DFT results

At the r2SCAN meta-GGA level, tetragonal SrPd$_2$Si$_2$ [I4/mmm] shows a modulus of rigidity of 47.1 GPa, a Young's modulus E of 122 GPa, a Poisson ratio of 0.30, a density of 6.40 g/cm^3, a bulk modulus (K) of 100 GPa and a universal elastic anisotropy index of 0.27.
According to r2SCAN meta-GGA, hexagonal Ca$_6$Pd$_2$Si [P$\bar{6}$2m] has a modulus of rigidity of 15.3 GPa, a Young's modulus E of 40.8 GPa, a Poisson ratio of 0.33, a density of 3.23 g/cm^3, a bulk modulus (K) of 40.2 GPa and a universal elastic anisotropy index of 1.2.
At the r2SCAN+rVV10 level, tetragonal TiTaBi [P4/nmm] shows a modulus of rigidity of 25.9 GPa, a Young's modulus E of 68.3 GPa, a Poisson ratio of 0.32, a density of 11 g/cm^3, a bulk modulus (K) of 58.1 GPa and a universal elastic anisotropy index of 1.3.
At the r2SCAN+rVV10 level, monoclinic AgTeS$_2$O$_8$ [C2/m] shows a modulus of rigidity of 15.4 GPa, a Young's modulus E of 40.4 GPa, a Poisson ratio of 0.31, a density of 4.29 g/cm^3, a bulk modulus (K) of 29.4 GPa and a universal elastic anisotropy index of 2.4.
At the r2SCAN+rVV10 level, C10H8Cl2CuN2 [P-1] shows a modulus of rigidity of 6.5 GPa, a Young's modulus E of 17.1 GPa, a Poisson ratio of 0.32, a density of 1.96 g/cm^3, a bulk modulus (K) of 14.5 GPa and a universal elastic anisotropy index of 8.8.
According to r2SCAN meta-GGA, tetragonal CrPt$_4$CuGa$_2$ [P4/mmm] has a modulus of rigidity of 68.4 GPa, a Young's modulus E of 185 GPa, a Poisson ratio of 0.35, a density of 15 g/cm^3, a bulk modulus (K) of 204 GPa and a universal elastic anisotropy index of 0.72.
According to r2SCAN meta-GGA, CaHf4(PO4)6 [R-3] has a modulus of rigidity of 48.0 GPa, a Young's modulus E of 122 GPa, a Poisson ratio of 0.27, a density of 4.35 g/cm^3, a bulk modulus (K) of 90.3 GPa and a universal elastic anisotropy index of 0.80.
At the r2SCAN meta-GGA level, tetragonal Ba$_2$Pt$_5$P [I4mm] shows a modulus of rigidity of 40.3 GPa, a Young's modulus E of 108 GPa, a Poisson ratio of 0.34, a density of 11.9 g/cm^3, a bulk modulus (K) of 114 GPa and a universal elastic anisotropy index of 0.14.
According to r2SCAN meta-GGA, monoclinic PdCu$_4$Si [C2/m] has a modulus of rigidity of 41.8 GPa, a Young's modulus E of 116 GPa, a Poisson ratio of 0.39, a density of 8.82 g/cm^3, a bulk modulus (K) of 168 GPa and a universal elastic anisotropy index of 8.3.
According to r2SCAN meta-GGA, SrLaMg4 [F-43m] has a modulus of rigidity of 20.8 GPa, a Young's modulus E of 51.4 GPa, a Poisson ratio of 0.24, a density of 3.01 g/cm^3, a bulk modulus (K) of 32.4 GPa and a universal elastic anisotropy index of 0.21.
According to r2SCAN+U, rhombohedral Bi$_2$CuFeO$_6$ [R3] has a modulus of rigidity of 57.3 GPa, a Young's modulus E of 148 GPa, a Poisson ratio of 0.30, a density of 8.70 g/cm^3, a bulk modulus (K) of 117 GPa and a universal elastic anisotropy index of 0.44.
At the r2SCAN meta-GGA level, HfZr6In5 [P2/m] shows a modulus of rigidity of 40.6 GPa, a Young's modulus E of 107 GPa, a Poisson ratio of 0.32, a density of 8.13 g/cm^3, a bulk modulus (K) of 99.9 GPa and a universal elastic anisotropy index of 2.6.